Calculated properties

| formula | symmetry | case | method | remark | surface energy [J/m2] |
|---|---|---|---|---|---|
| CuBS2 | I-42d, no. 122 | (110) face | r²SCAN | - | 0.36 |
| CsRbGdLuO4 | Pmma, no. 51 | (100) face | r2SCAN+rVV10 | - | 0.63 |
| Ti3O | P-31c | (11-22) surface | r²SCAN | - | 1.96 |
| HfNbMoN3 | R3, no. 146 | (21-31) face | r²SCAN | - | 2.88 |
| CrSi2O7 | C2, no. 5 | (20-1) face, NM calculation | r²SCAN | may be polar | 1.19 |
| K2Th2Se5 | Cmc2_1, no. 36 | (010) face | r²SCAN | perhaps lowered by a distortion | 0.30 |
| Mg3Zn8InTe12 | P1 | (100) surface | r²SCAN | may be polar | 0.35 |
| Zn4Sb2Te3 | I4_1/amd, no. 141 | (001) face | r2SCAN+rVV10 | - | 0.56 |